First-principles data

According to r²SCAN+rVV10, the band of the bend of IrH bonded to 9 Ir (the lower in wavenumber of 2 such; 3 modes per cell) at the reacting site after the step H2 → H* + H* (H2 dissociates at a bond to H) on bare Ir(111) (1.0 nm² cell) (remark: not checked against measurements; the product may have lower forms) has an infrared intensity (per cell, field normal to the surface) of 0.0 km/mol.

At the r²SCAN+rVV10 level, the band of the skeletal bend at CH bonded to two C and Ir (mixed with the rock of CH2 bonded to two C; the highest in wavenumber of 4 such; one mode per cell) at the reacting site after the step O-H* + Ir(MeCp)(chd) → O-Ir(chd)* + MeCpH (chd = 1,3-cyclohexadiene) on α-cristobalite SiO2(101) with 4.9 single silanols per nm² (1.6 nm² cell) (remark: not checked against measurements; the product may have lower forms) shows an infrared intensity (per cell, field normal to the surface) of 0.4 km/mol.

According to PBEsol, the band of the umbrella of CH3 bonded to N (6 modes per cell) at the reacting site after the step O-H* + Hf(NMe2)4 → O-Hf(NMe2)3* + HNMe2 on hydroxylated MgO(111) with 13.1 bridging OH groups per nm² (cell covering 0.9 square nanometres) (remark: not checked against measurements; the product may have lower forms) has an infrared intensity (per cell, field normal to the surface) of 0.9 km/mol.

According to PBEsol, the band of the antisymmetric Hf-O stretch of OH bonded to two Hf (mixed with the bend of OH bonded to two Hf; one mode per cell) at the reacting site after the step O-H* + (O)2HfCl2* → (O)3HfCl* + HCl (earlier: HfCl4 binds at O-H and loses Cl as HCl, then the grafted group loses Cl as HCl to another O-H; one surface proton had also moved) on hydroxylated m-HfO2(001) with 7.6 bridging OH/nm² (cell covering 1.1 square nanometres) (remark: not checked against measurements; the product may have lower forms; less sure, as it couples to atoms that were held) has an infrared intensity (per cell, field normal to the surface) of 4.1 km/mol.

According to rev-vdW-DF2, the band of the bend of NH bonded to two Si (the 3rd highest in wavenumber of 4 such; one mode per cell) at the reacting site after the step N-H* + SiCl4 → N-SiCl3* + HCl on β-phase Si3N4 (0001) surface with areal densities of 6.0 NH2/nm² and 6.0 NH/nm² (cell covering 1.5 square nanometres) (remark: not checked against measurements; the product may have lower forms) has an infrared intensity (per cell, field normal to the surface) of 8.0 km/mol.

According to r²SCAN+rVV10, the band of the bend of OH bonded to Ga and W (the higher in wavenumber of 2 such; one mode per cell) at the reacting site after the step O-H* + WF6 → O-WF5* + HF on InGaZnO4 (amorphous, surface OH: 6.9 nm⁻²) (cell covering 1.2 square nanometres) (remark: not checked against measurements; one small patch, and a learned potential made the glass; the product may have lower forms) has an infrared intensity (per cell, field normal to the surface) of 21 km/mol.

According to r²SCAN+rVV10, the band of the antisymmetric Mo-F stretch of F bonded to Mo (one mode per cell) at the reacting site after the step O-H* + O-MoF5* → (O)2MoF4* + HF (earlier: MoF6 binds at O-H and loses F as HF) on hydroxyl-terminated α-Al2O3(0001) (15.3 μ-OH/nm²) (cell covering 1.4 square nanometres) (remark: not checked against measurements; the product may have lower forms; less sure, as it couples to atoms that were held) has an infrared intensity (per cell, field normal to the surface) of 0.1 km/mol.

According to rev-vdW-DF2, the band of the antisymmetric C-H stretch of CH3 bonded to three Ru (2 modes per cell) at the reacting site after the step SiMe3* → SiMe2* + Me* (earlier: SiMe3(NMe2) dissociates at its bond to NMe2) on adsorbate-free Ru(0001) (cell covering 1.0 square nanometres) (remark: not checked against measurements; the product may have lower forms) has an infrared intensity (per cell, field normal to the surface) of 0.1 km/mol.